First-principles data

non-crystalline Ti-Si-La-Nb-O (cation ratio Ti:Si:La:Nb = 50:24:13:13) by r2SCAN with HSE06's shift (remark: a learned potential made the glass) -> calculated E_Tauc 4.18 eV, real part of the refractive index at 633 nm 2.090
non-crystalline (Ga0.49Al0.29In0.22)2O3 by DFT (r2SCAN) (remark: a learned potential made the glass) -> static relative permittivity 11.6
non-crystalline Si26.8Y10.9O46.7N15.6 by r2SCAN+rVV10 (remark: a learned potential made the glass) -> mass density (ρ) 3.440 g cm⁻³, Young's modulus (Y) 101 GPa, avg. CN of cations 4.65, mean nearest-neighbour bond distance 1.926 angstrom, energy of formation -2.71 eV per atom
non-crystalline Si32.1Y7.3Ca3.4O14.3N42.9 by r2SCAN+rVV10 (remark: a learned potential made the glass) -> mass density (ρ) 3.346 g cm⁻³, Young's modulus (Y) 160 GPa, avg. CN of cations 4.52, mean nearest-neighbour bond distance 1.960 angstrom, energy of formation -1.72 eV per atom
amorphous Ti78Si22 oxide by DFT (r2SCAN) (remark: a learned potential made the glass) -> static relative permittivity 21.6
non-crystalline germanium-tellurium-selenium-sulfur (29 at.% Ge, 41 at.% Te, 7 at.% Se and 23 at.% S) by r2SCAN with HSE06's shift (remark: a learned potential made the glass) -> real part of the refractive index at 1550 nm 3.441
non-crystalline La-Al-Si-O (cation ratio La:Al:Si = 50:40:10) by a learned potential -> mass density (ρ) 4.743 g cm⁻³, number density n 67.53 atoms/nm³, cation coordination number (average) 5.534
amorphous Hf77Zr17Si6 oxynitride with 18% N by r2SCAN with HSE06's shift (remark: a learned potential made the glass) -> calculated E_Tauc 4.15 eV, real part of the refractive index at 633 nm 2.209
non-crystalline IWO (In:W = 95:5) by DFT (r2SCAN) (remark: a learned potential made the glass) -> static relative permittivity 17.7
amorphous iron-nickel-boron (40 at.% Fe, 39 at.% Ni and 21 at.% B) by DFT (r2SCAN) (remark: a learned potential made the glass) -> mass density (ρ) 7.827 g cm⁻³, average coordination number Z 12.1, mean nearest-neighbour bond distance 2.424 angstrom, energy of formation -0.0310 eV per atom
amorphous Hf60Sr35Sc5 oxide by r2SCAN+rVV10 (remark: a learned potential made the glass) -> mass density (ρ) 7.271 g cm⁻³, Young's modulus (Y) 105 GPa, avg. CN of cations 6.24, mean nearest-neighbour bond distance 2.266 angstrom, energy of formation -3.60 eV per atom
non-crystalline La-Sr-O (cation ratio La:Sr = 72:28) by r2SCAN+rVV10 (remark: a learned potential made the glass) -> mass density (ρ) 5.685 g cm⁻³, Young's modulus (Y) 67.7 GPa, avg. CN of cations 5.90, mean nearest-neighbour bond distance 2.460 angstrom, energy of formation -3.45 eV per atom
non-crystalline indium-arsenic-selenium (17 at.% In, 48 at.% As and 35 at.% Se) by r2SCAN with HSE06's shift (remark: a learned potential made the glass) -> real part of the refractive index at 1550 nm 3.449
non-crystalline silicon-antimony-sulfur (18 at.% Si, 21 at.% Sb and 61 at.% S) by r2SCAN with HSE06's shift (remark: a learned potential made the glass; this method failed a lab check: Tauc gap, between like materials) -> calculated E_Tauc 2.01 eV
non-crystalline germanium-tellurium-selenium (22 at.% Ge, 31 at.% Te and 47 at.% Se) by r2SCAN+rVV10 (remark: a learned potential made the glass) -> mass density (ρ) 4.660 g cm⁻³, Young's modulus (Y) 15.5 GPa, average coordination number Z 2.48, mean nearest-neighbour bond distance 2.494 angstrom, energy of formation -0.0828 eV per atom
non-crystalline AsTe9 by r2SCAN+rVV10 (remark: a learned potential made the glass) -> mass density (ρ) 5.656 g cm⁻³, Young's modulus (Y) 19.0 GPa, average coordination number Z 2.32, energy of formation 0.127 eV per atom
non-crystalline IGTO (In:Sn:Ga = 51:42:7) by DFT (r2SCAN) (remark: a learned potential made the glass) -> static relative permittivity 13.9
non-crystalline Al28.6Si11.1O50.6N9.6 by DFT (r2SCAN) (remark: a learned potential made the glass) -> static relative permittivity 7.74
amorphous Ge50Si14Se21Te15 by r2SCAN with HSE06's shift (remark: a learned potential made the glass; this method failed a lab check: Tauc gap, between like materials) -> calculated E_Tauc 0.662 eV
non-crystalline ITZO (Sn:Zn:In = 56:37:7) by r2SCAN+rVV10 (remark: a learned potential made the glass) -> mass density (ρ) 6.384 g cm⁻³, Young's modulus (Y) 119 GPa, avg. CN of cations 5.39, mean nearest-neighbour bond distance 2.054 angstrom, energy of formation -1.72 eV per atom
non-crystalline Sn-Zn-Ga-O (cation ratio Sn:Zn:Ga = 40:34:26) by r2SCAN+rVV10 (remark: a learned potential made the glass) -> mass density (ρ) 5.981 g cm⁻³, Young's modulus (Y) 115 GPa, avg. CN of cations 5.02, mean nearest-neighbour bond distance 2.003 angstrom, energy of formation -1.77 eV per atom
non-crystalline Zn-Sn-Ga-Hf-O (cation ratio Zn:Sn:Ga:Hf = 45:25:18:12) by DFT (r2SCAN) (remark: a learned potential made the glass) -> static relative permittivity 13.1
non-crystalline Ta-Al-Ti-O (cation ratio Ta:Al:Ti = 58:31:11) by r2SCAN+rVV10 (remark: a learned potential made the glass) -> mass density (ρ) 6.094 g cm⁻³, Young's modulus (Y) 104 GPa, avg. CN of cations 5.22, mean nearest-neighbour bond distance 1.910 angstrom, energy of formation -3.09 eV per atom
non-crystalline Si-Al-P-O (cation ratio Si:Al:P = 45:32:23) by r2SCAN with HSE06's shift (remark: a learned potential made the glass) -> calculated E_Tauc 7.03 eV, real part of the refractive index at 633 nm 1.505